## monoclinic Y6TaNbO14 (C2/m), neutral O vacancy (site 4 of 5), periodic cell with 44 atoms
PBEsol+DMFT results
maximum dynamically screened moment of a d shell in the paramagnetic state: 0.784 Bohr magnetons
max. d-shell μ_inst: 1.492 Bohr magnetons

## hexagonal Y6CoBi2 (P-62m)
PBEsol results
formation energy from the elements: -0.52 eV atom⁻¹

## trigonal TiAl (P3m1), Ta atom occupying a Ti lattice site (site 1 of 5), 1 out of 20
r²SCAN-L results
electronic DOS in a window of about ±0.4 eV centered on the Fermi energy: 0.875 states/eV per atom

## Ni2SeTe2 (P-1), (001) surface, 19.9 Å film
r²SCAN+rVV10 results
remark: doubtful: it includes the strain energy of another functional's geometry
surface energy: 0.40 J m⁻²

## Mg4NiRhCo2Sb4 (I222)
PBEsol results
formation energy from the elements: -0.34 eV atom⁻¹

## orthorhombic LaNi3Cu (Imma)
WC results
electronic DOS in a window of about ±0.4 eV centered on the Fermi energy: 0.916 states/eV per atom

## (10-11) trigonal Sn3As2S6 surface (P-3), film 8.8 angstroms in thickness
PBEsol results
theoretical E_gap: 1.03 eV

## monoclinic MgAu3Cu (C2/c), Li atom occupying a Mg lattice site, 1 out of 6
r2SCAN results
electronic DOS in a window of about ±0.4 eV centered on the Fermi energy: 0.276 states/eV per atom

## CdZnTe2 (Pmc21)
bond-order (force field) results
cell volume per atom: 30.6 Å^3/atom

## (010) monoclinic Li2CaBr4 surface (C2/m), film 8.5 angstroms in thickness
HSE06 results
theoretical lowest direct bandgap: 5.385 eV

## tetragonal Ti3As (I-4), vanadium atom occupying a Ti lattice site (next to 2 As and 10 Ti), 1 out of 24
r2SCAN results
substitution energy E_sub: 0.49 eV

## Y2Sc3 (I4/mmm)
HSE06 results
electronic DOS in a window of about ±0.4 eV centered on the Fermi energy: 1.393 states/eV per atom